DFT results

OFR2 predicts that Sb substituting for In in Ni3In (P63/mmc) (1 in 6) (remark: doubtful) has a total spin magnetic moment of the cell of 1.667 Bohr magnetons.
TASK gives SnBe2GeP4 (I-4, No. 82) a m_e* of 0.31 m₀.
PET-OMat-S (machine-learned potential) gives CoScBN (P4/nmm, No. 129) an atomic volume of 10.1 Å³ per atom.
DFT (PBEsol) predicts that Ta on the In site (Ta_In) in chalcopyrite InCuTe2 (1-in-8 replacement) has a total spin magnetic moment of the cell of 1.926 Bohr magnetons and a largest atomic spin magnetic moment of 1.029 Bohr magnetons.
DFT (PBEsol) predicts that Hf2TiN (Immm) has an atomic volume of 15.8 Å³ per atom.
HSE06 hybrid DFT gives Pd4Fe2SeS3 (Cm, No. 8) (remark: doubtful: it includes the strain energy of another functional's geometry) an energy of mixing ΔE_mix (reference states: FePd2Se2 and FePd2S2, both in space group Ibam) of 42.55 meV per atom.
rev-vdW-DF2 gives a neutral Cu vacancy (V_Cu) (site 3 of 5) in BiSn5Cu5Au (P1, No. 1) (24-atom supercell) a density of states N(E) averaged over approximately E_F ± 0.4 eV of 0.393 states/eV per atom.
OFR2 gives Ga2In2BAs5 (R3m, No. 160) a density of states N(E) averaged over approximately E_F ± 0.4 eV of 0.050 states/eV per atom.
AM05 predicts that Fe on the Mn site (Fe_Mn) in Ni3Mn (P63/mmc, No. 194) (1-in-6 replacement) (remark: doubtful: it includes the strain energy of another functional's geometry) has an energy of substitution of -0.25 eV.
HSE06 hybrid DFT predicts that the (110) surface of CsZnInP2 (C2/m) (11.9 Å film) has an E_surf of 0.48 J/m2.
CHGNet 0.3.0 (machine-learned potential) gives Zr3Rb6S2F16 (P1, No. 1) (dopants close together) an E(pair) − E(isolated defects) of -2.305 eV.
PET-OMat-S (machine-learned potential) gives In2NaI3 (Immm, No. 71) a G_VRH of 5.96 GPa, a VRH Young's modulus of 15.62 GPa, a ν_VRH of 0.310, a polycrystalline longitudinal sound velocity of 2.249 km/s, a transverse wave speed c_T in a polycrystalline solid of 1.179 km/s and a Debye temperature derived from elastic moduli of 114.0 K.
HSE06 hybrid DFT predicts that Mn on a lattice site (Mn_Ru) in Ru (1-in-36 replacement) has a density of states N(E) averaged over approximately E_F ± 0.4 eV of 0.606 states/eV per atom.
DFT (PBEsol) predicts that SnGe9 (Cm, No. 8) has an a-axis length of 7.054 Å, a lattice constant b of 20.40 Å and a c lattice constant of 4.065 Å.
SCAN predicts that a neutral O interstitial (O_i) in CrK3O8 (I-42m, No. 121) (24-atom supercell) has a total spin magnetic moment of the cell of 2 Bohr magnetons and a largest atomic spin magnetic moment of 1.242 Bohr magnetons.
HSE06 hybrid DFT gives a (100)-oriented film of Ti2WHfO8 (approximately 10 Å in thickness, {100}-oriented in the parent tetragonal frame, sulfur in place of the outermost oxygen) an ionization energy of 6.17 eV.
HSEsol gives CaNiO3 (I4/mcm) a magnetic moment of 0.00 μB per atom.
HSE06 hybrid DFT predicts that SnPbMgS3 (P3m1, No. 156) has a calculated largest E_g near the Fermi energy of 0.398 eV and a calculated ε(lowest unoccupied) − ε(highest occupied) of 0.398 eV.
DFT (PBEsol) gives TiZr2Mg2 (I4/mmm, No. 139) an enthalpy of formation of -0.02 eV per atom.
PET-OMat-S (machine-learned potential) gives Ge on the Al site (Ge_Al) in AlMo (Fd-3m, No. 227) (1-in-16 replacement) an energy of substitution of 1.10 eV.
HSE06 hybrid DFT predicts that a (11-20) slab of Na6AsBi (P-6m2, No. 187) (slab thickness = 7.9 Å) has a calculated band gap of 0.24 eV.
r2SCAN meta-GGA predicts that the (100) surface of Cd5SSe4 (I-4) (4.8 Å film) has an EA of 4.26 eV.
DFT (PBEsol) gives CuAu4Pd3 (C2/m, No. 12) a wavenumber of the lowest-lying optical phonon at the Brillouin zone centre (negative if imaginary) of 64.72 cm^-1.
r2SCAN+D3(BJ) predicts that Sb on the Te site (Sb_Te) (site 1 of 2) in In4Te2SeS (R3m, No. 160) (1-in-8 replacement) has a calculated largest E_g near the Fermi energy of 0.530 eV and a calculated ε(lowest unoccupied) − ε(highest occupied) of 0.000 eV.
DFT-LDA gives a (110) film of Zr2TiCu (about 11 Å thick, with Au for the outermost Cu) a density of states N(E) averaged over approximately E_F ± 0.2 eV of 1.168 states/eV per atom.
HISS gives Al2Ga3P4Sb (Cm, No. 8) a calculated band gap of 1.66 eV.
rVV10 gives NbS2F2 (P-1, No. 2) a wavenumber of the lowest-lying optical phonon at the Brillouin zone centre (negative if imaginary) of 115.4 cm^-1.
r2SCAN meta-GGA gives Ni on the Ag site (Ni_Ag) in Ag3NaS2 (Fd-3m, No. 227) (1-in-12 replacement) an energy of substitution of 0.53 eV.
r2SCAN+rVV10 predicts that a neutral K vacancy (V_K) (5-fold site) in ThK4O4 (C2/m, No. 12) (vs. pure elements, 27 atoms/cell) has an E_form of 3.15 eV.
optB86b-vdW gives the (100) surface of Pb3SSeTe (C2/m) (6.5 Å film) a vacuum work function of 4.47 eV.
mTASK gives W on the Ti site (W_Ti) (next to 6 C) in In2Ti8C3N3 (P-3m1, No. 164) (3.12% W substitution) a density of states N(E) averaged over approximately E_F ± 0.4 eV of 0.315 states/eV per atom.
HSE06 hybrid DFT predicts that the (110) surface of Zr3Pd2In (P4/mmm) (8.9 Å film) has a vacuum work function of 3.81 eV.